Calculated properties

wurtzite AlN co-doped with Zn (4.17% of cation sites) and V (2.08% of cation sites), stress-free, one quasi-random Al45Zn2VN48 cell, uniform polarization reversal through the layered hexagonal structure | GGA-PBEsol (remark: the same calculation in r2SCAN+rVV10 missed its lab check; real films switch at far lower fields) | intrinsic switching field from the maximum slope of the energy path, forward 25.5 MV/cm | backward-switching intrinsic E$_{c}$, from the steepest gradient of the energy–polarization path 25.5 MV/cm
Hf$_{0.5}$Zr$_{0.5}$O$_{2}$ (polar orthorhombic, Pca2_1) with Sc on 6.25% of cation sites and O-site vacancies of which 1.56% of O sites are compensating and 3.12% uncompensated, stress-free, one quasi-random Hf15Zr15Sc2O61 cell, uniform polarization reversal with the polar and spacer layers swapping roles | DFT-LDA (remark: the same calculation in r2SCAN+rVV10 missed its lab check; real films switch at far lower fields) | intrinsic switching field from the maximum slope of the energy path, forward 10.4 MV/cm | backward-switching intrinsic E$_{c}$, from the steepest gradient of the energy–polarization path 6.2 MV/cm
gadolinium- and cerium-doped Pca2_1 ZrO$_{2}$ with the two dopants on 6.25% and 3.12% of the cation sites respectively and 1.56% of the O sites vacant for charge compensation, stress-free, one quasi-random Zr29Gd2CeO63 cell, uniform polarization reversal with the polar and spacer layers swapping roles | r²SCAN (remark: the same calculation in r2SCAN+rVV10 missed its lab check; real films switch at far lower fields) | intrinsic switching field from the maximum slope of the energy path, forward 6.9 MV/cm | backward-switching intrinsic E$_{c}$, from the steepest gradient of the energy–polarization path 4.4 MV/cm
Y-doped wurtzite AlN with Y on 8.33% of cation sites, stress-free, one quasi-random Al44Y4N48 cell, uniform polarization reversal through the layered hexagonal structure | DFT-LDA (remark: the same calculation in r2SCAN+rVV10 missed its lab check; real films switch at far lower fields) | intrinsic switching field from the maximum slope of the energy path, forward 25.0 MV/cm | backward-switching intrinsic E$_{c}$, from the steepest gradient of the energy–polarization path 24.9 MV/cm
wurtzite AlN co-doped with Mg on 2.08% of cation sites and O on 2.08% of anion sites, stress-free, one quasi-random Al47MgN47O cell, uniform polarization reversal through the layered hexagonal structure | r2SCAN+rVV10 (remark: this method missed its lab check; real films switch at far lower fields) | intrinsic switching field from the maximum slope of the energy path, forward 30.6 MV/cm | backward-switching intrinsic E$_{c}$, from the steepest gradient of the energy–polarization path 30.5 MV/cm
La,Nb-codoped polar orthorhombic ZrO$_{2}$ (Pca2₁) with 3.12% La and 3.12% Nb on the cation sites, stress-free, one quasi-random Zr30LaNbO64 cell, uniform polarization reversal through the tetragonal structure | GGA-PBEsol (remark: the same calculation in r2SCAN+rVV10 missed its lab check; real films switch at far lower fields) | intrinsic switching field from the maximum slope of the energy path, forward 9.8 MV/cm | backward-switching intrinsic E$_{c}$, from the steepest gradient of the energy–polarization path 9.5 MV/cm
Pca2_1 HfO$_{2}$:Ta with 12.5% Ta and 3.12% charge-compensating vacancies, both on the cation sublattice, stress-free, one quasi-random Hf27Ta4O64 cell, uniform polarization reversal through the tetragonal structure | r2SCAN+rVV10 (remark: this method missed its lab check; the tetragonal structure is distorted; real films switch at far lower fields) | intrinsic switching field from the maximum slope of the energy path, forward 14.9 MV/cm | backward-switching intrinsic E$_{c}$, from the steepest gradient of the energy–polarization path 12.6 MV/cm
polar Pca2₁ ZrO$_{2}$ containing Al on 6.25% of cation sites together with compensating O-site vacancies on 1.56% of O sites, (001) film at -1% biaxial strain, one quasi-random Zr30Al2O63 cell, uniform polarization reversal with oxygen crossing the cation planes, through Pbcm | GGA-PBEsol (remark: the same calculation in r2SCAN+rVV10 missed its lab check; real films switch at far lower fields) | intrinsic switching field from the maximum slope of the energy path, forward 16.2 MV/cm | backward-switching intrinsic E$_{c}$, from the steepest gradient of the energy–polarization path 12.1 MV/cm
yttrium- and scandium-doped Pca2_1 HfO$_{2}$ with the two dopants on 3.12% and 3.12% of the cation sites respectively and 1.56% of the O sites vacant for charge compensation, stress-free, one quasi-random Hf30YScO63 cell, uniform polarization reversal with oxygen crossing the cation planes, through Pbcm | r²SCAN (remark: the same calculation in r2SCAN+rVV10 missed its lab check; real films switch at far lower fields) | intrinsic switching field from the maximum slope of the energy path, forward 19.0 MV/cm | backward-switching intrinsic E$_{c}$, from the steepest gradient of the energy–polarization path 19.0 MV/cm
aluminum- and germanium-doped Pca2_1 Hf$_{0.5}$Zr$_{0.5}$O$_{2}$ with the two dopants on 6.25% and 3.12% of the cation sites respectively and 1.56% of the O sites vacant for charge compensation, stress-free, one quasi-random Zr15Hf14Al2GeO63 cell, uniform polarization reversal with the polar and spacer layers swapping roles | DFT-LDA (remark: the same calculation in r2SCAN+rVV10 missed its lab check; real films switch at far lower fields) | intrinsic switching field from the maximum slope of the energy path, forward 6.3 MV/cm | backward-switching intrinsic E$_{c}$, from the steepest gradient of the energy–polarization path 3.5 MV/cm
silicon-doped HfO$_{2}$ in the polar Pca2_1 phase, Si on 3.12% of cation sites, stress-free, one quasi-random Hf31SiO64 cell, uniform polarization reversal with oxygen crossing the cation planes, through Pbcm | DFT-LDA (remark: the same calculation in r2SCAN+rVV10 missed its lab check; real films switch at far lower fields) | intrinsic switching field from the maximum slope of the energy path, forward 20.8 MV/cm | backward-switching intrinsic E$_{c}$, from the steepest gradient of the energy–polarization path 20.5 MV/cm
wurtzite GaN co-doped with Mg (12.5% of cation sites) and Ti (12.5% of cation sites), stress-free, one quasi-random Ga36Mg6Ti6N48 cell, uniform polarization reversal through the layered hexagonal structure | r²SCAN (remark: the same calculation in r2SCAN+rVV10 missed its lab check; real films switch at far lower fields) | intrinsic switching field from the maximum slope of the energy path, forward 28.3 MV/cm | backward-switching intrinsic E$_{c}$, from the steepest gradient of the energy–polarization path 29.0 MV/cm